* barium magnesium bismuth hydride BaMgBiH (space group P4/nmm), (101)-oriented surface, 8.4-Å-thick slab: MS-B86bl electron affinity 2.96 eV
* SrNbNO₂ (space group P4mm), barium on the strontium site (Ba_Sr), 1 out of 8: GGA-PBEsol substitution energy 0.04 eV
* tungsten nickel germanide WNiGe (space group Pnma): WC (remark: doubtful: it includes the strain energy of another functional's geometry) formation energy -0.04 eV per atom
* Sr3TiAl2O9 (space group P-3m1), neutral Sr vacancy (site 2 of 2), 45-atom cell: r2SCAN+rVV10 density of states within about 0.4 eV of the Fermi level 0.657 states/eV per atom
* TiSnS2Se2 (space group Imm2), In substituting for Ti, 1 in 6: MACE-MPA-0 (machine-learned potential) substitution energy 2.65 eV
* lithium copper oxide Li₅CuO₄ (space group C2/m), neutral antisite lithium on the copper sublattice (Li_Cu), 40-atom supercell, referenced to the pure elements: HSE (remark: doubtful: it includes the strain energy of another functional's geometry) formation energy 1.17 eV
* BaHBr2 (space group P2/m), neutral Br vacancy (14-fold site), 32-atom cell: GGA-PBEsol mean outward shift of the defect site's first shell of neighbours -0.260 Å, largest shift of a host atom 1.172 Å
* silver mercury iodide AgHg₂I₅ (space group P1), neutral silver vacancy (V_Ag), 32-atom supercell, referenced to the pure elements: GGA-PBEsol formation energy 1.00 eV
* scandium selenide Sc₂Se₃ (space group C2/c), titanium on the scandium site (Ti_Sc) (site 1 of 2), 1 out of 12: r2SCAN+rVV10 theoretical widest gap near the Fermi level 0.309 eV, theoretical gap between filled and empty levels 0.275 eV; vs experimental value: undoped Sc2Se3 (Fddd): band gap = 2.13 eV
* scandium silver fluoride ScAgF₄ (space group P2₁/c), (010)-oriented surface, 10.3-Å-thick slab: HSE theoretical band gap 4.26 eV
* indium aluminum phosphide InAl₄P₅ (space group I4̄), (100)-oriented surface, 13.1-Å-thick slab: PET-OMat-S (machine-learned potential) surface energy 1.48 J/m²
* BaCdOSe (space group P6₃mc), indium on the cadmium site (In_Cd), 1 out of 8: r²SCAN (remark: doubtful: the moment doesn't fit the electron count, so bands are partly filled on this k-mesh) net spin moment of the cell 0.556 μB, largest spin moment on one atom 0.053 μB